Calculated properties

| Crystal | Space group | System | Functional | Electron affinity (EA) [eV] |
|---|---|---|---|---|
| Ba2Cu2O3 | - | (100) film, about 13 Å thick (on the ordered crystal's own axes) | rev-vdW-DF2 | 2.0 |
| (11-20)-oriented rhombohedral AuClCsRb surface | R3m, no. 160 | t_film = 12.0 Å | vdW-DF-cx | 1.4 |
| (11-20)-oriented rhombohedral I2KTl surface | R-3m, no. 166 | t_film = 7.4 Å | HSE06 | 2.3 |
| (1 0 0)-oriented monoclinic Co2Ge3O8 surface | C2/m, no. 12 | t_film = 14.3 Å | HSE06 | 2.2 |